AuIn31Sb32 in P-43m / r²SCAN+rVV10 / compression modulus 46 GPa
Mg2Ag6In in P4_2/mnm, tetragonal / r²SCAN / compression modulus 85 GPa
Fe2AlSi in Pm-3m, cubic / r²SCAN / compression modulus 235 GPa
ScAl2Ge2 in P-3m1 / PBEsol / compression modulus 80 GPa
Th6Mn23-type Lu6Fe23 in Fm-3m, cubic / r²SCAN+rVV10 / compression modulus 133 GPa
ScHf2Sn in Cmcm, orthorhombic / r²SCAN / compression modulus 102 GPa
Tl2Sn2S5 in C2/c, monoclinic / r²SCAN+rVV10 / compression modulus 35 GPa
AgInSnSe4 in I-4, tetragonal / r²SCAN+rVV10 / compression modulus 33 GPa
Na2GeOS2 in Cmc21 / r²SCAN / compression modulus 33 GPa
Rb3FeS3 in Cmce, orthorhombic / r²SCAN / compression modulus 20 GPa
LaIn5 in Cmmm, orthorhombic / r²SCAN+rVV10 / compression modulus 55 GPa
Mg3MnO4 in I4/mmm / r²SCAN+U / compression modulus 163 GPa